gas-phase reaction ZnMe(SMe) → ZnMe + SMe by a collision-limit estimate on ωB97M(2)//PBE0-D3(BJ) (remark: not checked against measurements) → log10 of an upper bound on the high-pressure rate constant in s⁻¹ (200 °C) -19.3, log10 of an upper bound on the high-pressure rate constant in s⁻¹ (300 °C) -12.9, log10 of an upper bound on the high-pressure rate constant in s⁻¹ (400 °C) -8.3
the gas-phase reaction Sc(iPr-amd)3 → Sc(iPr-amd)2 + iPr-amd, iPr-amd: N,N'-diisopropylacetamidinato by a collision-limit estimate on ωB97M(2)//PBE0-D3(BJ) (remark: not checked against measurements) → log10 of an upper bound on the high-pressure rate constant in s⁻¹ (200 °C) -31.1, log10 of an upper bound on the high-pressure rate constant in s⁻¹ (300 °C) -21.7, log10 of an upper bound on the high-pressure rate constant in s⁻¹ (400 °C) -15.2
gas-phase reaction [Zr(NH2)4]2 → 2 Zr(NH2)4 by a collision-limit estimate on PBE0-D3(BJ) (remark: not checked against measurements) → log10 of an upper bound on the high-pressure rate constant in s⁻¹ (200 °C) 4.6, log10 of an upper bound on the high-pressure rate constant in s⁻¹ (300 °C) 7.5, log10 of an upper bound on the high-pressure rate constant in s⁻¹ (400 °C) 9.5
gas-phase reaction Si(NHiPr)(OMe)3 → Si(OMe)3 + NHiPr by a collision-limit estimate on ωB97M-V//PBE0-D3(BJ) (remark: not checked against measurements) → log10 of an upper bound on the high-pressure rate constant in s⁻¹ (200 °C) -31.1, log10 of an upper bound on the high-pressure rate constant in s⁻¹ (300 °C) -22.1, log10 of an upper bound on the high-pressure rate constant in s⁻¹ (400 °C) -15.8